## zinc-blende GaAs (space group F-43m), Na on Ga's site, charge -1, spin 1/2, about C3v symmetry, nucleus: As with 3 Ga at 2.40 to 2.41 Å and 1 Na at 2.65 Å, 4.55 Å from the atom with the most spin, mean of 3 alike
HSE06 results
arsenic-75 quadrupolar coupling constant C_Q: -121 MHz
η_Q: 0.04
∫(ρ↑ − ρ↓) dV over the atom's Voronoi cell: 0.015 electrons
PAW-sphere p spin population of the atom: 0.009 electrons